Q: What does r2SCAN give for TiV2Rh9 (P-3m1)?
A: The ΔHf is -0.5 eV atom⁻¹.

Q: What does PBEsol give for HfZrMo4 (F-43m)?
A: The ΔHf is -0.1 eV atom⁻¹.

Q: What does MACE-MPA-0 (machine-learned potential) give for ZrCuAg (P4/nmm) (remark: doubtful: it relaxed to a cell whose proportions differ from the given one's by over 8%)?
A: The ΔHf is -0.1 eV atom⁻¹.

Q: What does PET-MAD-S 1.6 (machine-learned potential) give for RbSnAlF6 (P1) (remark: doubtful)?
A: The ΔHf is -3.2 eV atom⁻¹.

Q: What does WC give for K2LiYI6 (R3) (remark: doubtful: it includes the strain energy of another functional's geometry)?
A: The ΔHf is -1.8 eV atom⁻¹.

Task: estimate the LDA result for ordered In0.4Al0.6As0.6P0.4 (R3m) (remark: doubtful: it includes the strain energy of another functional's geometry).
Answer: ΔHf -0.4 eV atom⁻¹

Task: estimate the MS-B86bl result for MgScCu2 (P6_3/mmc).
Answer: ΔHf -0.2 eV atom⁻¹

Q: What does HSE06 give for TiSiC2 (P3m1)?
A: The ΔHf is -0.2 eV atom⁻¹.

Task: estimate the rVV10 result for ordered GaAlTe2.5Se0.5 (Cm).
Answer: ΔHf -0.4 eV atom⁻¹

Task: estimate the LDA result for ordered Cd0.2Zn0.8Te (R3m) (remark: doubtful: it includes the strain energy of another functional's geometry).
Answer: ΔHf -0.4 eV atom⁻¹

Q: What does HSE06 give for SrPt2Ag3 (P6/mmm)?
A: The ΔHf is -0.3 eV atom⁻¹.

Task: estimate the PET-MAD-S 1.6 (machine-learned potential) result for Pb5SnTe6 (C2/m).
Answer: ΔHf -0.5 eV atom⁻¹